Calculated properties

1. oxygen interstitial in an amorphous HfO2 capacitor stack with W(110) electrodes, 2.2 Å from the terminating plane of the electrode at interface 2, density per area 8.8×10¹³ cm⁻²: PBEsol (remark: one site in one model; includes another atom's leaving its site) number of electrons transferred from the defect to the electrode (Bader) -0.89, net Bader charge of the O atom -1.27 e
2. oxygen interstitial in an amorphous Al2O3 capacitor stack with TiN(001) electrodes and 5.2 additional O atoms per nm², 2.1 Å from the terminating plane of the electrode at interface 2, density per area 8.6×10¹³ cm⁻²: PBEsol (remark: one site in one model; the defect moves or rebonds away from this site; includes another atom's leaving its site) number of electrons transferred from the defect to the electrode (Bader) -1.44, net Bader charge of the O atom -1.35 e
3. F on O's site in a stack of monoclinic HfO2(010) between TiN(001) electrodes with 3.7 more O per nm², distance to the outermost electrode plane 2.0 Å, interface 1, neighbours: 2 Hf, 1 Ti, sheet density 9.4×10¹³ cm⁻²: HSE06 (remark: one site in one model) number of electrons transferred from the defect to the electrode (Bader) 0.44, net Bader charge of the F atom -0.84 e
4. O vacancy in a TaN(001)/amorphous HfO2/TaN(001) stack, interface 1, a-HfO2 side, 3.8 Å from the electrode's surface plane, site bonded to 3 Hf, 8.0×10¹³ /cm²: r2SCAN (remark: one site in one model) number of electrons transferred from the defect to the electrode (Bader) 0.02, shortest distance across the vacancy, Hf-Hf 3.09 angstrom